r2SCAN meta-GGA run on GaMnCuS3 (P1), neutral Cu-on-S antisite defect (Cu_S) (next to 2 Cu, 1 Ga and 1 Mn), 36-atom supercell finished: net spin magnetic moment per cell = 1 μ_B, largest local spin magnetic moment μ_spin = 4.261 μ_B
MS-B86bl run on (100) Sn3Ge5C2 surface (Imm2), d_slab = 7.7 Å finished: average DOS within approximately ±0.2 eV of the Fermi level = 0.227 states/eV per atom
r²SCAN+D4 run on Al2In2P3As (P3m1), neutral Al vacancy (V_Al) (next to 1 As and 3 P), vs. pure elements, 32 atoms/cell finished: E_f = 4.94 eV
HSE06 hybrid DFT run on SnZn5La2 (P21/m), Ba on the La site (Ba_La) (15-fold site), sublattice concentration 1/8 (remark: doubtful: it includes the strain energy of another functional's geometry) finished: substitutional energy = 1.49 eV
vdW-DF3-opt1 run on (10-10) Mo3BaSe3 surface (P63/m), d_slab = 7.7 Å finished: vacuum work function = 2.82 eV
r2SCAN meta-GGA run on bcc Ag finished: optical reflectivity at a wavelength of 589 nm = 95.87 %, refractive index at 589 nm = 0.109; vs experimental value: Ag (Fm-3m): refractive index 0.075 (at 700 nm)
MACE-MPA-0+D3(BJ) (machine-learned potential) run on BiInTe (Pnma) (remark: doubtful: it relaxed to a cell whose proportions differ from the given one's by over 8%) finished: ΔEf = -0.20 eV atom⁻¹
DFT (PBEsol) run on (10-10) PtHfGe surface (P-62m), d_slab = 17.4 Å finished: calculated E_gap = 0.00 eV
WC run on (11-20) ZnCdBeTe3 surface (P3m1), d_slab = 4.3 Å (remark: doubtful: it includes the strain energy of another functional's geometry) finished: surface energy = 0.23 J m⁻²
DD-r²SCANH run on Zn7CdS6Se2 (P3m1) finished: calculated largest gap near EF = 3.048 eV, calculated HOMO-LUMO gap = 3.048 eV
r2SCAN meta-GGA run on ZnAuGe (F-43m) finished: ΔEf = -0.05 eV atom⁻¹
DFT (PBEsol) run on (001) Mo6WTa5 surface (Immm), d_slab = 13.5 Å finished: vacuum work function = 4.65 eV
r2SCAN meta-GGA run on L10 CuAu (P4/mmm), Sb on the Cu site (Sb_Cu), sublattice concentration 1/16 finished: substitutional energy = 1.00 eV
r2SCAN meta-GGA run on SnAu6In2Sb (Pmm2) finished: average DOS within approximately ±0.4 eV of the Fermi level = 0.359 states/eV per atom
r2SCAN meta-GGA run on θ-Al2O3 (C2/m) finished: ΔEf = -3.35 eV atom⁻¹; vs experimental value: Al2O3 (phase not stated): formation enthalpy -1669.8 kJ/mol, or -3.4613 eV/atom (298 K)
r2SCAN meta-GGA run on Zn4STe3 (P3m1), Ga on the Zn site (Ga_Zn) (site 4 of 4), sublattice concentration 1/16 (remark: doubtful) finished: calculated largest gap near EF = 0.809 eV